First-principles data

Task: estimate the AM05 result for zinc-blende BeSe (F-43m) (-1.2% biaxial strain in the (111) plane).
Answer: energy relative to the unstrained cell 2.878 meV/atom and mean in-plane stress, positive in tension -2.338 GPa

Q: What does DFT (PBEsol) give for chalcopyrite AgAlS2 (I-42d) (+1.2% biaxial strain in the (110) plane)?
A: The energy relative to the unstrained cell is 2.041 meV/atom and the mean in-plane stress, positive in tension is 1.336 GPa.

Q: What does TPSS give for Al3P2Sb (P3m1) (-0.8% uniaxial strain along [11-20])?
A: The energy relative to the unstrained cell is 0.533 meV/atom and the uniaxial stress, positive in tension is -0.870 GPa.

Q: What does vdW-DF3-opt2 give for PbSe2 (I4/mcm) (under biaxial strain of +1.5% in the (001) plane)?
A: The energy relative to the unstrained cell is 3.207 meV/atom and the mean in-plane stress, positive in tension is 1.299 GPa.

Q: What does r2SCAN meta-GGA give for SrNiF6 (R-3m) (-3% biaxial strain in the (11-20) plane)?
A: The energy relative to the unstrained cell is 10.07 meV/atom and the mean in-plane stress, positive in tension is -4.849 GPa.

Q: What does DFT (PBEsol) give for LaSe2 (Immm) ((010)-plane biaxial strain: +2.25%, cell clamped out of plane)?
A: The energy relative to the unstrained cell is 9.005 meV/atom and the mean in-plane stress, positive in tension is 2.158 GPa.

Task: estimate the Stillinger-Weber (force field) result for wurtzite ZnSe (P63mc) (+1% uniaxial strain along [11-20], other dimensions held).
Answer: energy relative to the unstrained cell 0.723 meV/atom and uniaxial stress, positive in tension 1.033 GPa

Task: estimate the r2SCAN meta-GGA result for chalcopyrite CuGaTe2 (uniaxial [110] strain of +3%, laterally clamped).
Answer: energy relative to the unstrained cell 7.141 meV/atom and uniaxial stress, positive in tension 2.713 GPa

Q: What does HSE06 hybrid DFT give for CaS3Sn2 (I4/mmm) (+1.5% uniaxial deformation along [100])?
A: The energy relative to the unstrained cell is 1.331 meV/atom and the uniaxial stress, positive in tension is 1.169 GPa.

Q: What does HISS give for AsTe2 (C2/m) ([001], [010] shear strain component = +4.5%) (remark: doubtful: this method may have relaxed the cell to another structure than the given one)?
A: The energy relative to the unstrained cell is -9.140 meV/atom and the shear stress is 0.022 GPa.

Q: What does PET-OMAD-S (machine-learned potential) give for CuP3Si2 (Imm2) (under biaxial strain of -1% in the (100) plane)?
A: The energy relative to the unstrained cell is 1.851 meV/atom and the mean in-plane stress, positive in tension is -1.703 GPa.

Task: estimate the PBEsol+D3 result for 3C-SiC (F-43m) (+1.5% biaxial strain in the (110) plane, other dimensions held).
Answer: energy relative to the unstrained cell 8.432 meV/atom and mean in-plane stress, positive in tension 8.336 GPa

Q: What does r2SCAN meta-GGA give for HfO4Sn (I-4m2) (under biaxial strain of +1.6% in the (110) plane)?
A: The energy relative to the unstrained cell is 3.958 meV/atom and the mean in-plane stress, positive in tension is 3.018 GPa.

Task: estimate the DFT (PBEsol) result for Ba3Nb2O9Sr (P-3m1) (under biaxial strain of -1.2% in the (0001) plane).
Answer: energy relative to the unstrained cell 2.707 meV/atom and mean in-plane stress, positive in tension -2.381 GPa

Q: What does DFT (PBEsol) give for HgMgP4Sn2 (I-4) (-0.8% uniaxial deformation along [001])?
A: The energy relative to the unstrained cell is 0.236 meV/atom and the uniaxial stress, positive in tension is -0.376 GPa.

Q: What does DFT (PBEsol) give for ZnIn2SnN4 (I-4) (+2.25% shear strain between [100] and [001])?
A: The energy relative to the unstrained cell is 1.981 meV/atom and the shear stress is 1.970 GPa.

Task: estimate the DFT-LDA result for S3Zr (P21/m) (-3% uniaxial deformation along [010]).
Answer: energy relative to the unstrained cell 9.078 meV/atom and uniaxial stress, positive in tension -4.875 GPa

Task: estimate the DFT-LDA result for O6SSrZr (P312) ([11-20], [0001] shear strain component = +3.6%).
Answer: energy relative to the unstrained cell 2.308 meV/atom and shear stress 1.595 GPa

Q: What does DFT-LDA give for InAlPSb (Pmm2) (-2% biaxial strain in the (001) plane)?
A: The energy relative to the unstrained cell is 6.142 meV/atom and the mean in-plane stress, positive in tension is -1.903 GPa.

Q: What does CHGNet 0.3.0 (machine-learned potential) give for GaInPSb (Pmm2) (-1.5% uniaxial deformation along [100]) (remark: doubtful: it relaxed to a cell whose proportions differ from the given one's by over 8%)?
A: The energy relative to the unstrained cell is 0.556 meV/atom and the uniaxial stress, positive in tension is -0.401 GPa.

Task: estimate the DFT (PBEsol) result for Cs2F2H4K3Na (C2) (under biaxial strain of +0.5% in the (001) plane).
Answer: energy relative to the unstrained cell 0.103 meV/atom and mean in-plane stress, positive in tension 0.144 GPa

Task: estimate the mBEEF result for Si5Sn (P3m1) ((0001)-plane biaxial strain: +3%, cell clamped out of plane).
Answer: energy relative to the unstrained cell 24.98 meV/atom and mean in-plane stress, positive in tension 5.635 GPa

Task: estimate the r²SCAN-L result for SrHfO3 (Cmcm) (+1.5% biaxial strain in the (001) plane).
Answer: energy relative to the unstrained cell 4.959 meV/atom and mean in-plane stress, positive in tension 4.346 GPa

Q: What does DFT (PBEsol) give for AsGa2N (P3m1) (under biaxial strain of +1.5% in the (11-20) plane)?
A: The energy relative to the unstrained cell is 3.584 meV/atom and the mean in-plane stress, positive in tension is 2.477 GPa.